Calculated properties

- 6-layer stack of WS2 in AbA BcB CaC AbA CaC AbA stacking, stacking notation starts at the bottom, capitals mark anions: rev-vdW-DF2 with spin-orbit coupling (remark: not checked against measurements) VBM weight on layer 6 from the bottom 6 %, E_CBM(0.53 Γ→K) − E_vac (top side) -4.486 eV, fraction of the CBM state localized on layer 1 from the bottom 30 %, fraction of the CBM state localized on layer 2 from the bottom 36 %, fraction of the CBM state localized on layer 3 from the bottom 21 %, fraction of the CBM state localized on layer 4 from the bottom 8 %